First-principles data

Co2Al5 (P63/mmc, #194), Sb-for-Al substitution (next to 6 Al and 6 Co), 1-in-20 replacement by r2SCAN+SOC (remark: doubtful: the average over energy may be far from the value at the Fermi level itself, and can even change the other way) → density of states within about 0.4 eV of the Fermi energy 0.302 states/eV per atom
LaScNi2Ga2 (P-3m1, #164), (10-10) surface plane, 14.7 Å slab by r2SCAN meta-GGA (remark: doubtful: the cells may differ in a second way, such as a distortion that only some of them made, so their differences needn't come from the stated change) → surface energy γ 1.6 J m⁻²
BaZnO2 (Pna21), (010) surface, 11.0 Å film by optB88-vdW → valence band maximum below the vacuum level 3.9 eV
Mg2CdZn5O8 (Pm, #6) by SevenNet-l3i5 (machine-learned potential) → V/N 13 Å^3/atom
alpha-GaBr2, (001) surface plane, 10.0 Å slab by HSE06 hybrid DFT → calculated minimum vertical band gap 4.279 eV
CuAu5Sn4, (110)-oriented slab, around 12 angstroms thick, outermost tin swapped out for silicon by HSE06 hybrid DFT → calculated E_gap 0.0 eV
Hf5In2, (100)-oriented slab, slab thickness ca. 13 Å, Miller indices {211} in the underlying cubic lattice, Zr substitution at the outermost Hf positions by r2SCAN meta-GGA → density of states within about 0.2 eV of the Fermi energy 1.044 states/eV per atom
ScCuOS (P4/nmm, #129), (100) surface plane, 3.6 Å slab by HSE06 hybrid DFT → calculated E_gap 2.5 eV